DFT results

At the r²SCAN with semicore states level, an O atom (bonded to 2 In, 1 Ga and 1 Zn at 1.80 to 2.47 Å) in amorphous InGaZnO₄ generated with a cooling rate of 3 K/ps (defect-free, quenched sample 3) (remark: such values missed their lab check; a learned potential made the glass) shows a quadrupole coupling C_Q of ¹⁷O of 2.14 MHz. According to HSE06 ΔSCF on r²SCAN+rVV10 geometries, a C atom (in C3H9Si; bonded to 3 H and Si; one of 3 alike) of the adsorbed product of the step O-H* + SiMe3(NMe2) → O-SiMe3* + HNMe2 on (0001)-oriented crystalline SiO₂ (α-quartz) with 9.7 geminal surface hydroxyls per nm² (coverage 0.70 per nm²) (remark: its lab check passed, but had no case like this; the product may have lower forms) has a core-level C 1s binding energy (from the vacuum level of the adsorbate-free surface, calibrated to one measured line) of 289.67 eV.